MACE-MPA-0 (machine-learned potential) gives AuCuIn₄(101) surface [#123] (film thickness 7.4 Å) a surface energy of 0.52 J/m2. AM05 predicts that CaScMg₄Cu₄ [#2] (remark: doubtful: it includes the strain energy of another functional's geometry) has a formation energy of -0.02 eV/atom. HSE06 hybrid DFT predicts that the neutral N interstitial (Nᵢ) in Cu₄Te₂S [#11] (28-site supercell) has a density of states within about 0.4 eV of the Fermi level of 0.362 states/eV per atom. HSE06 hybrid DFT gives Zn-site Ga (Ga_Zn) in Ba₃Sr₃AgZn₂ [#157] (1-in-6 replacement) a density of states within about 0.4 eV of the Fermi level of 1.009 states/eV per atom. r2SCAN meta-GGA predicts that the (110) surface of V2In [I4/mmm] (8.9 Å film) has a surface energy of 1.96 J/m2. r2SCAN meta-GGA predicts that Mg2GaAl2 [P2/m] has a lattice constant a of 4.506 Å, a lattice constant b of 2.955 Å, a lattice constant c of 7.222 Å, a density of 3.117 g/cm³, a mean distance to the nearest neighbour of 2.792 Å and a β of the conventional cell of 107.4 °. HSE06 hybrid DFT predicts that a neutral vacancy on the Zn sublattice (V_Zn) in BeZnS₂ [#122] (32-atom cell, μi = μi(pure element)) (remark: doubtful: it includes the strain energy of another functional's geometry) has a formation energy of 4.54 eV. r2SCAN meta-GGA predicts that Fr2Pd3Te4 [Fmmm] has a formation energy of -0.75 eV/atom. HSE06 hybrid DFT gives V₂Ti₂O₇ [#2] (remark: doubtful: the cells may be in different spin or electronic states, so their differences needn't come from the stated change) a calculated band gap of 1.56 eV. r2SCAN+SOC gives YScPt₂ [#225] a volume of 19.4 Å³/atom. r2SCAN meta-GGA gives Rb₂ZrCl₄Br₂ [#87] a lattice constant a of 7.290 Å and a lattice constant c of 10.68 Å. r2SCAN meta-GGA gives a neutral vacancy on the Ag sublattice (V_Ag) (site 1 of 4) in Ag₅Al₃ [#115] (32-site supercell) a mean outward shift of the defect site's first shell of neighbours of -0.053 Å and a largest shift of a host atom of 0.088 Å. BEEF-vdW gives BaAl₂Po₄ [#97] an electron effective mass of 0.28 m_e. PET-OMAD-S (machine-learned potential) gives Sn-site Ga (Ga_Sn) in LaPt₃Sn [#3] (1-in-6 replacement) a substitution energy of -0.17 eV. r2SCAN+SOC predicts that a neutral vacancy on the Zn sublattice (V_Zn) (site 3 of 3) in La₂CuZn₄Al₃ [#115] (30-atom cell, μi = μi(pure element)) (remark: doubtful: it includes the strain energy of another functional's geometry) has a formation energy of 1.42 eV. MACE-MPA-0 (machine-learned potential) gives a neutral Al-on-As antisite defect (Al_As) (next to 1 Al, 1 As and 2 In) in InAlAs₂ [#38] (48-atom cell, μi = μi(pure element)) a formation energy of -0.21 eV. DFT (PBEsol) predicts that a neutral vacancy on the W sublattice (V_W) (next to 6 Ta and 2 Ti) in TiTa₅W₆ [#12] (24-atom cell, μi = μi(pure element)) has a formation energy of 3.17 eV. r2SCAN meta-GGA predicts that Y₅S₆(010) surface [#12] (film thickness 11.5 Å) has a work function of 2.74 eV. DFT (PBEsol) predicts that As-site Ge (Ge_As) (site 2 of 2) in In₇P₃As₄ [#146] (1-in-8 replacement) (remark: doubtful) has a substitution energy of 1.19 eV. r2SCAN meta-GGA predicts that a (110)-oriented film of Pt₄Pd₅Zn₄ (about 14 Å thick, orientation given in the ordered crystal's axes, with iridium in place of the outermost platinum) has a magnetic moment of 0.12 μB/atom. r2SCAN meta-GGA gives SrV₂O₆(001) surface [#15] (film thickness 8.4 Å) a calculated smallest direct gap of 3.097 eV. rev-vdW-DF2 predicts that SnPb₅O₈ [#2] (remark: doubtful) has a hole mass (harmonic mean over directions) of 2.735 m_e. optB88-vdW gives 1T-SiTe₂ [#164] (remark: doubtful) a density of states within about 0.4 eV of the Fermi level of 0.443 states/eV per atom. DFT (PBEsol) predicts that LaAgAl₄Ge₂(10-10) surface [#166] (film thickness 6.1 Å) has a mean distance to the nearest neighbour of 2.584 Å, a distance between the film's outermost nuclei of 5.831 Å and a shortest distance between two atoms of 2.421 Å. r2SCAN meta-GGA gives a neutral Al vacancy (8-fold site) in Ni2AgAl3 [P4/mmm] (24-atom cell) a density of states within about 0.4 eV of the Fermi level of 0.398 states/eV per atom. HSE06 hybrid DFT gives BaAsF(110) surface [#63] (film thickness 8.5 Å) (remark: doubtful: it includes the strain energy of another functional's geometry) a surface energy of 0.58 J/m2. SevenNet-0 (machine-learned potential) gives Cd4MgS3Te2 [Cm] a formation energy of -0.67 eV/atom. DFT (PBEsol) predicts that WAlN₂(11-20) surface [#156] (film thickness 6.0 Å) has an electron affinity of 3.87 eV. r2SCAN meta-GGA gives VCu₃O₆ [#36] a largest spin moment on one atom of 0.659 μB. HSE06 hybrid DFT predicts that a neutral Se-on-Te antisite defect (Se_Te) in Zn₄S₂SeTe [#115] (32-atom cell, μi = μi(pure element)) has a formation energy of -0.70 eV. optB88-vdW predicts that As substituting for S (site 1 of 3) in Pt4S4SeTe3 [Cm] (1 in 12) (remark: doubtful: it includes the strain energy of another functional's geometry) has a substitution energy of 0.48 eV. r2SCAN meta-GGA predicts that a neutral Al vacancy (next to 1 As and 3 P) in GaAl3P3As [Cm] (32-atom cell) has a calculated widest gap near the Fermi level of 1.737 eV and a calculated gap between filled and empty levels of 0.000 eV.